We ran r2SCAN+rVV10 on the (011) surface of Ga2Al2GeSb2Te in P21212 and found that its ionization energy is 5.15 eV.
When the (0 0 1) SrCuGaTeO<sub>6</sub> surface in No. 2 is calculated with r2SCAN+U, the ionization energy is 5.36 eV.
When the (4 0 1) Nd<sub>8</sub>O<sub>9</sub>Se<sub>3</sub> surface in No. 11 is calculated with r2SCAN (remark: 4f levels left out), the ionization energy is 4.77 eV.
When the (010) surface of BeZnSi2As4 in Pc is calculated with r2SCAN, the ionization energy is 5.24 eV.
We ran PBEsol on the (010) surface of Ag2Cd2AlV3O12 in Cc and found that its ionization energy is 6.54 eV.
When the (1 2 0) ordered In<sub>0.2</sub>Ga<sub>0.8</sub>Sb surface in No. 82 is calculated with r2SCAN, the ionization energy is 4.71 eV.
When the (01-11) Dy<sub>2</sub>O<sub>2</sub>Se surface in No. 164 is calculated with r2SCAN (remark: 4f levels left out), the ionization energy is 4.92 eV.
We ran r2SCAN+rVV10 on the (0 0 1) Sc<sub>4</sub>Zr<sub>9</sub>S<sub>24</sub> surface in No. 12 and found that its ionization energy is 6.14 eV.
We ran r2SCAN on the (0 1 0) BiP<sub>9</sub> surface in No. 11 and found that its ionization energy is 5.79 eV.
We ran r2SCAN+rVV10 on the (1 0 0) SrAg<sub>2</sub>GeS<sub>4</sub> surface in No. 23 and found that its ionization energy is 5.53 eV.
When the (1 0 2) MgB<sub>2</sub>C<sub>2</sub> surface in No. 57 is calculated with r2SCAN, the ionization energy is 4.54 eV.
We ran r2SCAN+rVV10 on the (1 1 0) PrRhTe surface in No. 216 (remark: 4f levels left out) and found that its ionization energy is 3.38 eV.
When the (010) surface of Cs2LiAlAs2 in Ibam is calculated with r2SCAN+rVV10, the ionization energy is 1.44 eV.
When the (021) surface of Cs4Bi2O5 in Cmcm is calculated with r2SCAN+rVV10, the ionization energy is 3.35 eV.
When the (1 0 0) CaNb<sub>2</sub>Se<sub>4</sub> surface in No. 60 is calculated with r2SCAN, the ionization energy is 1.44 eV.
When the (0 1 0) Ca<sub>2</sub>VWO<sub>6</sub> surface in No. 14 is calculated with r2SCAN+U, the ionization energy is 4.29 eV.
When the (0 0 1) beta-manganese orthogermanate surface is calculated with r2SCAN+U, the ionization energy is 5.22 eV.
When the (01-12) Sr<sub>7</sub>O(AsO<sub>4</sub>)<sub>4</sub> surface in No. 166 is calculated with r2SCAN, the ionization energy is 7.07 eV.
When the (1 0 0) Hg<sub>4</sub>Ti<sub>6</sub>Ta<sub>4</sub>O<sub>25</sub> surface in No. 2 is calculated with r2SCAN+U, the ionization energy is 6.41 eV.
When the (1 1 0) LiTiSiO<sub>4</sub> surface in No. 91 is calculated with r2SCAN, the ionization energy is 3.83 eV.
We ran r2SCAN+rVV10 on the (001) surface of Bi2Sb2TeSe5 in P2/m and found that its ionization energy is 5.62 eV.
When the (211) surface of pyrochlore Y2Ge2O7 in Fd-3m is calculated with r2SCAN, the ionization energy is 6.04 eV.
When the (0001) AsS<sub>3</sub> surface in No. 167 is calculated with r2SCAN+rVV10, the ionization energy is 5.80 eV.
When the (1 1 0) Cs<sub>4</sub>PdTe<sub>2</sub>Br<sub>2</sub> surface in No. 65 is calculated with r2SCAN+rVV10, the ionization energy is 3.85 eV.